{"formula": "Si(100)-(2×1):H with one H bonded to each Si of every dimer", "case": "band of the Mo-Si stretch of Si bonded to Mo and three Si (mixed with the motion of the slab's own bonds; one mode per cell) at the reacting site after the step Si-H* + Mo(NtBu)2(NMe2)2 → Si-Mo(NtBu)2(NMe2)* + HNMe2, 1.2 nm² surface cell", "xc": "PBEsol", "remark": "not checked against measurements; the product may have lower forms; rough, from few k-points", "integrated IR absorption intensity per cell, summed over both in-plane polarisations [km/mol]": 0.2}
{"formula": "hydroxylated α-cristobalite SiO2(101) (single silanols, 4.9 OH/nm²)", "case": "band of the symmetric Hf-N stretch of N bonded to two C and Hf (mixed with the rock of CH3 bonded to N; symmetric N-C stretch of CH3 bonded to N; one mode per cell) at the reacting site after the step Zn-O-H* + Hf(NMe2)4 → Zn-O-Hf(NMe2)3* + HNMe2 (earlier: ZnMe2 binds at O-H and loses Me as CH4, then H2O replaces the grafted group's Me with OH, releasing CH4), 1.6 nm² surface cell", "xc": "rev-vdW-DF2", "remark": "not checked against measurements; the product may have lower forms", "IR band intensity per simulation cell (electric field along the surface normal) [km/mol]": 11}